Simulation summary

Within DFT (PBEsol), the CsSrCl3(110) surface in Cmcm (12.4 Å slab) is found to have a mean distance to the nearest neighbour of 2.914 Å, a distance between the film's outermost nuclei of 10.63 Å and a shortest distance between two atoms of 2.730 Å.
A N atom occupying an O lattice site (site 1 of 3) in ZnSe2O5 in Pbcn (on 1 of 20 sublattice sites) was studied in r2SCAN+D4, where its substitution energy equals 4.04 eV.
the Sn3STe2(10-10) surface in P-3m1 (11.2 Å slab) was studied in DFT (PBEsol), where its mean distance to the nearest neighbour equals 2.885 Å, its distance between the film's outermost nuclei equals 10.22 Å and its shortest distance between two atoms equals 2.691 Å.
Within hybrid DFT (HSE06), TiO2 in P6222 is found to have a calculated widest gap near the Fermi level of 4.990 eV and a calculated gap between filled and empty levels of 4.990 eV. Experiment gives TiO2 (phase not stated) a band gap of 3.0 eV (bulk).
Within DFT (LDA), the TiS(11-20) surface in P-6m2 (11.2 Å slab) is found to have a surface energy of 2.16 J/m2.
The (010) surface of ScInS3 in Cm (3.8 Å film) was studied in DFT (LDA) (remark: doubtful: it includes the strain energy of another functional's geometry), where its surface energy equals 0.46 J/m2.
In2SeS in R3m was studied in PBE+D3(BJ), where its lowest optical phonon at the zone centre (negative if imaginary) equals 42.00 cm⁻¹.
Within DFT (PBEsol), Zn3SeTe2 in P3m1 is found to have a bulk modulus of 54 GPa.
TiCuAl in P3m1 was studied in DFT (PBE), where its energy of formation equals -0.07 eV/atom.
Within DFT (PBEsol), the HfSn(11-20) surface in R-3m (6.4 Å slab) is found to have a calculated band gap of 0.00 eV.
Within LAK, a neutral B vacancy (next to 3 As and 1 Sb) in B2SbAs in R3m (32-atom cell, from the pure elements) (remark: doubtful: it includes the strain energy of another functional's geometry) is found to have a defect formation energy of 1.89 eV.
Within PET-OMat-S (machine-learned potential), SrNi2Ge2 in I4/mmm is found to have a volume of 18.1 Å³/atom.